{"formula": "ordered LiCd0.5Zn0.5F3", "sg": "R3", "xc": "r2SCAN shifted to the HSE06 gap", "onset of direct absorption at 1 per μm [eV]": 7.11, "theoretical onset above band gap [eV]": 0.77, "onset of direct absorption at 10 per μm [eV]": 7.67, "direct absorption at 589 nm [per μm]": 0.00, "efficiency of an ideal solar cell 0.5 μm thick by direct absorption [%]": 0.0}
{"formula": "B2IrO6Rh", "sg": "R-3", "xc": "r2SCAN shifted to the HSE06 gap", "onset of direct absorption at 1 per μm [eV]": 3.04, "theoretical onset above band gap [eV]": 0.03, "onset of direct absorption at 10 per μm [eV]": 3.12, "direct absorption at 589 nm [per μm]": 0.00, "efficiency of an ideal solar cell 0.5 μm thick by direct absorption [%]": 4.1}
{"formula": "BiClO2Sr", "sg": "Cmcm", "xc": "r2SCAN shifted to the HSE06 gap", "onset of direct absorption at 1 per μm [eV]": 4.97, "theoretical onset above band gap [eV]": 0.48, "onset of direct absorption at 10 per μm [eV]": 5.23, "direct absorption at 589 nm [per μm]": 0.00, "efficiency of an ideal solar cell 0.5 μm thick by direct absorption [%]": 0.0}
{"formula": "NaTa3O8 (sodium tantalum oxide)", "sg": "Ibam", "xc": "r2SCAN shifted to the HSE06 gap", "onset of direct absorption at 1 per μm [eV]": 4.49, "theoretical onset above band gap [eV]": 0.22, "onset of direct absorption at 10 per μm [eV]": 5.24, "direct absorption at 589 nm [per μm]": 0.00, "efficiency of an ideal solar cell 0.5 μm thick by direct absorption [%]": 0.0}